crystal, symmetry, case, expt., functional, remark, result
CaMnSn, P4/nmm, "(100) surface, outermost layer CaMnSn, subsurface CaMnSn, from the bulk band edges", -, r²SCAN, -, electron affinity 3.34 eV
SrCu2GeSi, I4mm, "(103) surface, outermost layer Cu, subsurface Si", -, r²SCAN, -, work function 3.55 eV
Sr2Ga3Si, Fmmm, "Ga hopping between interstitial positions, path: the easiest that leads in all three directions", -, r2SCAN on a learned potential's paths, -, migration barrier in all three directions 1.04 eV
AgCu3O2, R-3m, "Cu_Ag, under the most favorable growth conditions for the defect", -, r2SCAN with HSE06 band edges, "Its formation energy is below zero at every Fermi level, so either the crystal takes up this defect in bulk, or a competing phase that would limit it isn't listed", formation energy with Fermi level in mid gap -0.12 eV
La3Cu3Sb4, I-43d, "Cr_Cu, under the most favorable growth conditions for the defect", -, r2SCAN with HSE06 band edges, -, formation energy with Fermi level in mid gap 0.92 eV
orthorhombic BaGe2, -, "(100) surface, outermost layer Ba, subsurface Ge, from the bulk band edges", -, r²SCAN, -, electron affinity 2.51 eV
Ge3(PO4)F3, P1, "(1-11) surface, outermost layer O (out of OF), subsurface GeOF, from the bulk band edges", -, HSE, -, ionization potential 7.87 eV
Ta3Al2C, P4_132, dilute solid solution of hafnium, -, r²SCAN, it replaces Ta; with a chemical potential of -0.3 eV for the replaced atom, heat of solution from its element -0.45 eV
IrSb2, P2_1/c, "(001) surface, outermost layer Sb, subsurface Sb and Ir, from the bulk band edges", -, r²SCAN, -, ionization potential 4.75 eV
NaMoSbO5, P2_1/c, "(100) surface, outermost layer Sb, subsurface O, from the bulk band edges", -, r²SCAN, -, electron affinity 2.20 eV
CuZn3InS5, P1, "Co on Zn's site, site 1a at 0.0 0.2 0.4", -, r2SCAN with HSE06 band edges, further charges may be stable, transition level above valence band (0/-1) 2.15 eV; transition level below conduction band (0/-1) 0.02 eV
delafossite CuScO2, R-3m, "interstitial Cu, in the growth that favours it most", -, r2SCAN with HSE06 band edges, -, formation energy with Fermi level at valence band top (charge +1) 0.43 eV; formation energy with Fermi level at valence band top (charge 0) 3.06 eV; formation energy with Fermi level at valence band top (charge -1) 5.99 eV
In2AlN3, Cmc2_1, N_Al, -, HSE, further charges may be stable, transition level above valence band (+2/+1) 0.90 eV; transition level below conduction band (+2/+1) 1.16 eV
Tm2Ti2O7, Fd-3m, "V_O, 48f site at (0.42, 0.12, 0.12), most favorable growth conditions for the defect", -, r2SCAN with HSE06 band edges, further charges may be stable, formation energy with Fermi level at valence band top (charge +2) -5.44 eV; formation energy with Fermi level at valence band top (charge +1) -1.76 eV; formation energy with Fermi level at valence band top (charge 0) 1.69 eV
LiSr2(CN2)Br3, Fd-3m, "Mg_Li, under the most favorable growth conditions for the defect", -, r2SCAN with HSE06 band edges, further charges may be stable, formation energy with Fermi level in mid gap 0.41 eV
AgCr2S4, Fd-3m, "neutral V_Ag, Ag-rich conditions", -, r²SCAN, -, formation energy 1.44 eV
α-Na2UO4, -, "(110) surface, outermost layer Na, subsurface O, from the bulk band edges", -, HSE, -, ionization potential 5.85 eV
kesterite Ag2ZnSiSe4, -, Mn_Zn, -, r2SCAN with HSE06 band edges, "Its formation energy is below zero at every Fermi level, so either the crystal takes up this defect in bulk, or a competing phase that would limit it isn't listed", unpaired electrons (charge 0) 5
C20H26O16Zn2, P-1, "(1-10) surface, outermost layer HO (out of CH3O2), subsurface H3O and, on the other side, outermost layer CH2O (out of CH3O2), subsurface C2H2", -, r2SCAN+rVV10, -, mean surface energy 0.22 J/m²; mean tensile surface stress averaged over directions 0.1 N/m
K4BeP2, R-3m, "Al_Be, under the most favorable growth conditions for the defect", -, r2SCAN+rVV10 with HSE06 band edges, -, formation energy with Fermi level in mid gap 0.86 eV
MgCuP, Pnma, "(001) surface, outermost layer Mg, subsurface P, from the bulk band edges", -, HSE, -, electron affinity 3.02 eV
defect chalcopyrite ZnGa2S4, -, Li_Zn, -, r2SCAN with HSE06 band edges, further charges may be stable, transition level above valence band (0/-1) 0.65 eV; transition level below conduction band (0/-1) 2.89 eV
Y2HfO5, Cmcm, "(110) surface, outermost layer 2 O, subsurface O", -, r²SCAN, -, outer atoms move out from slab middle (O) -0.02 Å
GdAl2, Fd-3m, "(110) surface, ending in half a plane of Al over GdAl", -, r²SCAN, -, work function 3.96 eV
MgZr3N, Pm-3m, "(111) surface, outermost layer a half-occupied layer of N, subsurface MgZr3", -, r²SCAN, -, surface energy 1.90 J/m²
chalcopyrite MgSnP2, -, "Li_Mg, under the most favorable growth conditions for the defect", -, r2SCAN with HSE06 band edges, -, formation energy with Fermi level in mid gap 0.77 eV
Mg4ZrN4, P-1, Co_Zr, -, r2SCAN with HSE06 band edges, -, zero phonon line (hole capture at charge -1) 1.64 eV; relaxation energy (hole capture at charge -1) 0.56 eV; mean phonon energy (hole capture at charge -1) 56 meV; lower bound on the Huang Rhys factor (hole capture at charge -1) 10.1; classical barrier to nonradiative capture (hole capture at charge -1) 0.52 eV; emission peak if radiative (hole capture at charge -1) 1.08 eV
Ge7Si9, P1, "(10-4) surface, outermost layer Ge4Si4, subsurface Ge3Si5, from the bulk band edges", -, r²SCAN, -, ionization potential 4.88 eV
AgNiF3, Cmcm, "(130) surface, outermost layer Ag, subsurface F, from the bulk band edges", -, HSE, -, electron affinity 3.39 eV
4H-Ag, -, "(10-10) surface, outermost layer Ag, subsurface 2 Ag", Ag (Fm-3m): mean surface energy = 1.14 J/m² (crystal-vapour), r²SCAN, -, surface energy 0.96 J/m²
MgPt5P, P4/mmm, "(001) surface, outermost layer a half-occupied layer of P, subsurface 2 Pt", -, r²SCAN, -, tensile surface stress averaged over directions 0.7 N/m
ZnInAlTe4, I-4, chemically disordered alloy, -, HSE, -, calculated band gap 2.09 eV